Calculated properties

HSE gives silicon-site osmium in beta-N4Si3 (charge +1, spin 1/2, about Cs symmetry, nucleus: Si with 4 N at 1.73 Å, 5.36 Å from the atom with the most spin, mean of 2 alike) a Voronoi spin population of the atom of 0.001 electrons and a l = 1 component of the spin population in the atom's PAW sphere of 0.001 electrons. ωB97X-D3(BJ) gives the gas-phase abstraction Rh(EtCp)(chd) + Br → Rh(cyclo[C(CHCH3)CHCHCHCH])(chd) + HBr (chd: 1,3-cyclohexadiene) an entropy of reaction at 298 K and 1 bar of 43.5 J/(mol K) and a ΔZPVE from reactants to products of -22.2 kJ mol⁻¹. r2SCAN on HSE06 geometries gives oxygen-site sulfur in corundum (Al2O3) (charge +1, spin 1/2, about C2 symmetry, nucleus: O with 4 Al at 1.87 to 2.00 Å, 2.67 Å from the atom with the most spin, mean of 2 alike) (remark: this charge is never the stable one; in a test radical the isotropic part was over 25% off the all-electron value) a Fermi contact hyperfine coupling a_iso of ¹⁷O of -9.42 MHz and a ¹⁷O anisotropic HFCC A_aniso (A∥ = A_iso + 2A_aniso) of -7.95 MHz. r2SCAN+rVV10 gives a surface W atom (bonded to H and 10 W, and to Si of the adsorbate; level with the adsorbate-free surface's top heavy atom; one of 2 alike) beside reacted SiH3Cl (split into SiH3 (on W) and Cl (on W)) on pristine W(110) (coverage = 0.88/nm2) (remark: other products may be lower) a d(W–H) of 1.85 Å, a minimum W–W bond length of 2.70 Å, a largest bond length d(W–W) of 3.24 Å and a tungsten–silicon bond distance to the adsorbate of 2.49 Å. RPBE gives Al diffusion along the coincidence interface of Ru(0001) with Ta-terminated WC-type TaN(0001) (16:13 supercell match, relative rotation 13.9°, with the strain (2.2% and 2.2%) applied to TaN) (remark: the same calculation in r2SCAN missed its lab check; an idealized interface) a relative energy of substitutional Al, referenced to the most stable Al state there of 0.00 eV and a relative stability of the Al_Ru–V_Ru pair (energy above the most stable Al state there) of 1.25 eV. HSE06-D3(BJ)//r2SCAN+rVV10 with a ωB97M-V cluster correction predicts that the etch step (*Ge)2(*GeH)Ge(OH) + HBr(g) → (*Ge)2(*GeH)GeBr + H2O(g) (HBr replacing OH) on slab of Ge(100)-(2×1) with one OH and one H bonded to every dimer, OH lining one side of the row and H the other (reacting Ge with initial Ge–O 1.80 Å and Ge–Ge 2.44, 2.45, 2.52 Å, 1.80 Å bond cleaved, 1.28 nm² supercell) (remark: r2SCAN+rVV10 missed its lab check on barriers; a higher saddle may lie on the way; the saddle covers only a later part of the step; the saddle covers only part of the step) has a reverse barrier from the adsorbed products of 0.74 eV. rev-vdW-DF2 gives Ti(CH2)(a) → Ti(a) + CH2(a) on the Ti5Si3(0001) surface terminated by both Si and Ti (remark: the saddle has no imaginary mode on a rigid slab; the program warned about an electronic state) a Ti-C bond length in the transition state (breaking bond) of 2.86 Å and a ZPE correction to Ea,fwd of 0.00 eV. r²SCAN gives Sc at the Σ9 (221)[1-10] symmetric tilt grain boundary in bcc Mo (substituting on the most open Mo site, one solute atom per 0.89 nm²) (remark: this method missed its lab check) a segregation energy relative to a substitutional site in bulk Mo (negative = favorable segregation) of -1.34 eV. r2SCAN+rVV10 predicts that the band of the scissor of CH2 bonded to C and N (mixed with the antisymmetric deformation of CH3 bonded to C; one mode per cell) at the reacting site after the step O-H* + SiMe3(NEt2) → O-SiMe2(NEt2)* + CH4 on amorphous SiO2 with 4.1 OH/nm² (in-plane cell area of 1.5 nm²) (remark: such values missed their lab check in r2SCAN+rVV10; one small patch, and a learned potential made the glass; the product may have lower forms) has an ω_harm of 1481 cm-1 and a harmonic frequency ω of the deuterated analog (D for H) of 1070 cm-1. PBEsol on HSE06 geometries gives Be on Si's site next to S on C's site in 4H-SiC (P63mc) (4H polytype, charge +1, spin 1/2, on the hexagonal site of Si and the quasi-cubic site of C, about C1 symmetry, nucleus: S with 1 Be at 2.09 Å and 3 Si at 2.17 to 2.19 Å, part of the defect, 3.08 Å from the atom with the most spin) (remark: the isotropic part lacks core polarization) an isotropic ³³S hyperfine constant of 1.62 MHz and a b(³³S) [A∥ = a + 2b] of 2.52 MHz. r2SCAN-D4//ωB97X-D3(BJ) predicts that the gas-phase dissociation Zr(OMe)4(PH3) → Zr(OMe)4 + PH3 (remark: not checked against measurements) has a bond cleavage energy at 0 K of 0.11 eV. rev-vdW-DF2//r2SCAN+rVV10 predicts that CO on bare silicon(111), (2×2) with adatoms and rest atoms (coverage 0.65 × 10¹⁴ cm⁻², molecular state) (remark: the same calculation in r2SCAN+rVV10 missed its lab check; at best metastable, as a reacted form is lower in r2SCAN+rVV10) has an adsorption energy, defined as E(adsorbate/surface) − E(surface) − E(free adsorbate) of -0.19 eV. optB86b-vdW on r2SCAN geometries gives calcium diffusion by exchange with a vacancy in Rh (Fm-3m) (replacing rhodium, with a rhodium-site vacancy as its partner) (remark: not checked against measurements) a migration energy for three-dimensional diffusion of 1.82 eV, a highest saddle-point energy for solute jumps, relative to the most stable solute–vacancy pair of 0.33 eV and a solute–vacancy binding enthalpy at 0 K (positive when the pair is bound) of 0.48 eV. LAK on r2SCAN geometries predicts that an O atom (bonded to 1 In, 1 Ga and 1 Zn; 2.74 Å from the defect) at interstitial H (charge -1; as H on metal; nearest metals Zn at 1.7 Å, Zn at 1.7 Å, Ga at 2.6 Å, Ga at 3.1 Å and In at 3.3 Å) in amorphous 1:4:1 indium-gallium-zinc oxide (remark: such values missed their lab check; a learned potential made the glass; usually not the lowest form at this charge) has a ¹⁷O C_Q of 5.01 MHz. ωB97X-D3(BJ) gives gaseous YCp2(SH)⁻ (doublet, anion of: bis(cyclopentadienyl)(sulfanyl)yttrium) a distance from the Y centre to the nearest ligand C atom of 2.614 Å, a max. central atom-ligand distance d(Y-C) of 2.670 Å, a R_Y–S of 2.651 Å, an angle at Y between the Cp ring centers of 131 °, a lowest value of ∠Cp_cent–Y–S of 107 ° and a widest angle at yttrium between a cyclopentadienyl ring centroid and sulfur of 111 °. HISS gives an O vacancy with added 2 F near the interface of Al2O3 on GaN(0001) (1.1 Å into the amorphous Al2O3 from interface 2, the N face, (000-1), of GaN against Al2O3) (remark: one site in one model; the defect moves or rebonds away from this site; not checked against measurements) a binding energy of 2 F relative to free atoms (positive = bound), in charge state 0 before and after of 10.72 eV, a binding energy w.r.t. 2 gas-phase F atoms (positive when bound), mid-gap Fermi level of GaN of 10.72 eV and a dissociation energy into 2 free F atoms, Fermi level at the CBM of GaN of 10.72 eV. PBEsol on HSE06 geometries gives a pair made of yttrium-site aluminum and yttrium-site aluminum in cubic O3Y2 (charge -1, spin 1/2, on the Y site with 6 O at a mean 2.28 Å and the Y site with 6 O at a mean 2.28 Å, about C1 symmetry, nucleus: Al with 4 O at 1.81 to 1.89 Å, part of the defect, 6.27 Å from the atom with the most spin) (remark: the isotropic part lacks core polarization) an isotropic component of the aluminum-27 hyperfine interaction of 1.52 MHz and a b(²⁷Al) = (A∥ − A_iso)/2 of 0.05 MHz. RPBE predicts that diffusion of the Si self-interstitial along the Σ5 (310)[001] symmetric tilt grain boundary in fluorite CoSi2 (remark: not checked against measurements; the defect's lowest form includes an antisite, and might come apart; a path might leave an antisite behind; may depend on the cell's width) has a lowest-direction migration energy relative to bulk of -1.40 eV and a migration barrier in the easiest direction minus the bulk's, plus the segregation energy of -2.45 eV. HSE gives V_Al near the Al0.5Ga0.5N/GaN(0001) interface, with the Al0.5Ga0.5N pseudomorphic (distance 4.1 Å into the Al0.5Ga0.5N from interface 1, Ga-face GaN(0001) against Al0.5Ga0.5N, site coordinated by 4 N) (remark: one site in one model; the defect moves or rebonds away from this site; a broken-symmetry spin state; this method missed its lab check) an effective correlation energy U_eff at charge state +1 of -0.08 eV. HSE06-D3(BJ)//r2SCAN+rVV10 predicts that a neutral Sb atom on N's site in H-covered AlN(0001)-2×2 with N adatoms (1.00 nm² cell) (remark: includes a rearrangement of the surface; its k-points omit Γ, so the gap may be too wide) has a calculated gap of the thin slab with its surface states (with Sb in an adatom's place) of 3.70 eV, a highest occupied level of the slab (with Sb in an adatom's place, relative to vacuum) of -5.80 eV, a lowest unoccupied level of the slab (with Sb in an adatom's place, relative to vacuum) of -2.10 eV, a calculated Eg of the slab (surface states included) with Sb in layer 2 of 2.98 eV, a vacuum-aligned HOMO energy of the slab with Sb in the second atomic layer of -5.80 eV and a bottom of the unoccupied states of the slab with Sb in the second atomic layer, relative to the vacuum level of -2.82 eV. PBEsol on HSE06 geometries predicts that hafnium-site lanthanum in HfO2 (Pca2_1) (charge +2, spin 3/2, about C1 symmetry, nucleus: O with 1 O at 2.08 Å and 4 Hf at 2.20 to 2.32 Å, 6.33 Å from the atom with the most spin) (remark: a lower, rearranged state exists; the ground state is unsure; the defect's images may have set the spin's place; the electron may be partly the host's own) has a Fermi contact hyperfine coupling a_iso of ¹⁷O of -15.3 MHz, a ¹⁷O anisotropic HFCC A_aniso (A∥ = A_iso + 2A_aniso) of -18.4 MHz, a ¹⁷O quadrupolar coupling constant CQ of -5.13 MHz and a Voronoi spin population of the atom of 0.349 electrons. LDA predicts that m-Hf0.5Zr0.5O2 (P21/c) with 3.12% N and 3.12% F on the anion sublattice (fully relaxed, single Hf16Zr16O60N2F2 SQS) (remark: not checked against measurements) has a mean high-frequency relative permittivity of 5.17. r2SCAN + transition-state theory with a kT/h prefactor predicts that an undercoordinated Si atom with two Si neighbours and one O neighbour near the interface of an Al-doped HfO2/SiO2 stack on Si(001) (0.4 Å into the Si from interface 4, the lower (001) face of Si against SiO2, total charge 0, reaction: Si• + H2 → Si-H + H) (remark: one path at one site in one model; the released atom ends up bonded, not free; an end point may not be fully relaxed; more than one step, with one saddle converged; the same calculation in HSE06 missed its lab check) has a log10(k_rev/s⁻¹) with zero-point energy correction at 125 °C of 4.0 and a log10(k_rev/s⁻¹) with zero-point energy correction at 400 °C of 7.9. GGA-PBEsol gives a single Hf adatom on Zn(0001) (remark: the same calculation in r2SCAN+rVV10 missed its lab check on metal adatoms) a ΔE_ads from the free atom (negative = exothermic) of -4.152 eV.